Simulation summary

When OsO2BrCl (space group Fmm2) is calculated with MS-PBEl (remark: doubtful: it includes the strain energy of another functional's geometry), the formation energy is -0.5 eV per atom. We ran r2SCAN+SOC on the (100) surface of Ba2Sr3Ca4 (space group C2/m) (8.3 Å film) and found that its density of states within about 0.2 eV of the Fermi level is 1.384 states/eV per atom. We ran HSE12+SOC on the (010) surface of SrHOI (space group Pnma) (8.4 Å film) and found that its calculated smallest direct gap is 4.623 eV. When AgAsBaTe3 (space group P21/m) is calculated with rev-vdW-DF2 (remark: doubtful: the gap is so narrow that the bands may be crossed or inverted), the calculated smallest direct gap is 0.202 eV. We ran DFT (PBEsol) on Al2FeMn3Zn2 (space group Fmmm) and found that its energy of mixing from Fe2ZnAl and Mn2ZnAl in the P4/mmm structure is -5.506 meV/atom, its Poisson's ratio (Hill average) is 0.266, its longitudinal speed of sound in a polycrystal is 6.060 km/s, its transverse speed of sound in a polycrystal is 3.422 km/s and its elastic Debye temperature is 487.7 K. We ran DFT (PBEsol) on a neutral Hf-site vacancy (site 1 of 2) in C5Hf2Nb2Ti (space group R3m) (supercell size: 40 atoms) and found that its density of states within about 0.4 eV of the Fermi level is 0.259 states/eV per atom. When a neutral Li interstitial in AgSScSe2Sr (space group Cmcm) (supercell size: 36 atoms) is calculated with r2SCAN+D3(BJ), the calculated widest gap near the Fermi level is 1.404 eV and the calculated gap between filled and empty levels is 0.000 eV. We ran DFT-LDA on the (11-20) surface of ScAgTe2 (space group R3m) (4.2 Å film) (remark: doubtful: it includes the strain energy of another functional's geometry) and found that its surface energy is 0.4 J/m². When the (100) face of GeHf4Si (space group I422) (film 13.1 angstroms in thickness) is calculated with PET-OMat-S (machine-learned potential), the surface energy is 2.3 J/m². When a neutral Ti vacancy (site 2 of 2) in ScTi2VO6 (space group R3) (40-atom cell) is calculated with r2SCAN+rVV10, the density of states within about 0.4 eV of the Fermi level is 0.277 states/eV per atom, the spin polarisation near the Fermi level is 50.90 %, the net spin moment of the cell is 11.98 μB and the largest spin moment on one atom is 1.960 μB. When Co2IrNi3Rh2 (space group Fmmm) is calculated with MACE-MPA-0 (machine-learned potential), the formation energy is 0.0 eV per atom. We ran HSE06 hybrid DFT on a neutral Fr-site vacancy in AgBiCl6Fr2 (space group Fm-3m) (30-atom cell, chemical potentials of the pure elements) (remark: doubtful: it includes the strain energy of another functional's geometry) and found that its formation energy is 4.8 eV. When tetra-auricupride (AuCu) is calculated with DFT-LDA, the density of states within about 0.4 eV of the Fermi level is 0.295 states/eV per atom. We ran optB88-vdW on the (010) face of Nb5V (space group C2/m) (film 13.6 angstroms in thickness) and found that its density of states within about 0.2 eV of the Fermi level is 1.364 states/eV per atom. When the (10-11) surface of La6Al7 (space group R-3m) (14.9 Å film) is calculated with r2SCAN meta-GGA, the surface energy is 1.0 J/m². We ran r2SCAN+D3(BJ)-ATM on a neutral Zn-site vacancy in LiRbSe2Zn (space group I-4m2) (25-atom cell, chemical potentials of the pure elements) and found that its formation energy is 3.7 eV.